## hexagonal Y<sub>4</sub>InN<sub>3</sub> (P6<sub>3</sub>/mmc, no. 194)
r²SCAN results
CIE 1976 lightness: 64
a*: 3
b* value: 13
chroma (C*<sub>ab</sub>): 13

## WNi9Sn2 (P4/mmm)
r²SCAN results
CIE 1976 lightness: 81
a*: 2
b* value: 0.00
chroma (C*<sub>ab</sub>): 2

## trigonal Sr<sub>2</sub>LaSb<sub>2</sub> (P-3m1, no. 164)
r2SCAN+rVV10 results
CIE 1976 lightness: 69
a*: -3
b* value: 6
chroma (C*<sub>ab</sub>): 6

## orthorhombic Zr<sub>2</sub>Ag<sub>3</sub>Au<sub>2</sub> (Cmmm, no. 65)
r²SCAN results
CIE 1976 lightness: 81
a*: 1
b* value: 3
chroma (C*<sub>ab</sub>): 3

## diamond cubic Sn
r²SCAN results
CIE 1976 lightness: 71
a*: 1
b* value: -4
chroma (C*<sub>ab</sub>): 4

## tetragonal TiVCu (P4/nmm, no. 129)
r²SCAN results
CIE 1976 lightness: 80
a*: -1
b* value: 2
chroma (C*<sub>ab</sub>): 2

## orthorhombic Ta<sub>3</sub>Ni<sub>4</sub>Si<sub>4</sub> (Immm, no. 71)
r²SCAN results
CIE 1976 lightness: 75
a*: -1
b* value: 1
chroma (C*<sub>ab</sub>): 1

## hexagonal SnTe (P6<sub>3</sub>/mmc, no. 194)
r2SCAN+rVV10 results
CIE 1976 lightness: 84
a*: -2
b* value: -1
chroma (C*<sub>ab</sub>): 2

## tetragonal La<sub>4</sub>SnBi<sub>2</sub>Te (I-4m2, no. 119)
r2SCAN+rVV10 results
CIE 1976 lightness: 67
a*: 1
b* value: -1
chroma (C*<sub>ab</sub>): 2

## Au2ZnGa8 (C2/m)
r²SCAN results
CIE 1976 lightness: 89
a*: -1
b* value: 0.00
chroma (C*<sub>ab</sub>): 1

## trigonal Zr<sub>2</sub>Rh<sub>3</sub>Zn (P-3m1, no. 164)
r²SCAN results
CIE 1976 lightness: 71
a*: 2
b* value: -3
chroma (C*<sub>ab</sub>): 4

## orthorhombic Ca<sub>2</sub>Mg<sub>3</sub>Ga<sub>4</sub> (Cmce, no. 64)
r²SCAN results
CIE 1976 lightness: 85
a*: 1
b* value: 1
chroma (C*<sub>ab</sub>): 2

## WMoC (P21/c)
r²SCAN results
CIE 1976 lightness: 78
a*: 1
b* value: -2
chroma (C*<sub>ab</sub>): 2

## orthorhombic Ta<sub>3</sub>Nb<sub>2</sub>B<sub>6</sub> (Cmmm, no. 65)
r²SCAN results
CIE 1976 lightness: 77
a*: 1
b* value: 6
chroma (C*<sub>ab</sub>): 6

## RhInSb (F-43m)
r²SCAN results
CIE 1976 lightness: 76
a*: 0.00
b* value: -4
chroma (C*<sub>ab</sub>): 4

## tetragonal Ca<sub>2</sub>Pd<sub>4</sub>GaAl<sub>3</sub> (P-4m2, no. 115)
r²SCAN results
CIE 1976 lightness: 87
a*: -2
b* value: 4
chroma (C*<sub>ab</sub>): 4

## monoclinic La<sub>4</sub>RhPSe<sub>2</sub> (P2/m, no. 10)
r2SCAN+rVV10 results
CIE 1976 lightness: 64
a*: 1
b* value: -3
chroma (C*<sub>ab</sub>): 3

## monoclinic ScGeTe<sub>3</sub> (P2<sub>1</sub>/m, no. 11)
r2SCAN+rVV10 results
CIE 1976 lightness: 72
a*: -1
b* value: -2
chroma (C*<sub>ab</sub>): 2

## rhombohedral Pd<sub>2</sub>ZrAl (R-3m, no. 166)
r²SCAN results
CIE 1976 lightness: 70
a*: 0.00
b* value: 3
chroma (C*<sub>ab</sub>): 3

## monoclinic Ca<sub>4</sub>Pd<sub>3</sub> (C2/m, no. 12)
r²SCAN results
CIE 1976 lightness: 76
a*: 6
b* value: 14
chroma (C*<sub>ab</sub>): 16

## orthorhombic Sc<sub>6</sub>NiZn<sub>5</sub> (Cmmm, no. 65)
r²SCAN results
CIE 1976 lightness: 73
a*: 0.00
b* value: 0.00
chroma (C*<sub>ab</sub>): 0.00

## HfV4W (F-43m)
r²SCAN results
CIE 1976 lightness: 84
a*: -2
b* value: 2
chroma (C*<sub>ab</sub>): 2

## Th6Mn23-type Yb<sub>6</sub>Fe<sub>23</sub> (Fm-3m, no. 225)
r²SCAN results
CIE 1976 lightness: 77
a*: 2
b* value: -1
chroma (C*<sub>ab</sub>): 2

## CaNbGe3 (P63/mmc)
r²SCAN results
CIE 1976 lightness: 75
a*: 2
b* value: 0.00
chroma (C*<sub>ab</sub>): 2

## monoclinic Ca<sub>3</sub>ZnGe<sub>3</sub> (C2/m, no. 12)
r²SCAN results
CIE 1976 lightness: 75
a*: -1
b* value: -2
chroma (C*<sub>ab</sub>): 2

## HfZrSbAs (P63mc)
r²SCAN results
CIE 1976 lightness: 73
a*: 0.00
b* value: 0.00
chroma (C*<sub>ab</sub>): 0.00

## orthorhombic PrNiO<sub>3</sub> (Pnma, no. 62)
r2SCAN+U results
CIE 1976 lightness: 46
a*: 10
b* value: 7
chroma (C*<sub>ab</sub>): 12

## rhombohedral Ni<sub>3</sub>Cu<sub>2</sub>Si<sub>2</sub> (R-3m, no. 166)
r²SCAN results
CIE 1976 lightness: 76
a*: -3
b* value: 6
chroma (C*<sub>ab</sub>): 7

## SrNi12B6 (R-3m)
r²SCAN results
CIE 1976 lightness: 79
a*: 1
b* value: 6
chroma (C*<sub>ab</sub>): 6

## orthorhombic ErPt (Pnma, no. 62)
r²SCAN results
CIE 1976 lightness: 72
a*: 4
b* value: -3
chroma (C*<sub>ab</sub>): 5

## SrHf2S4 (Cmcm)
r²SCAN results
CIE 1976 lightness: 57
a*: -6
b* value: 4
chroma (C*<sub>ab</sub>): 7

## MgCu3 (Pm-3m)
r²SCAN results
CIE 1976 lightness: 83
a*: 16
b* value: 13
chroma (C*<sub>ab</sub>): 21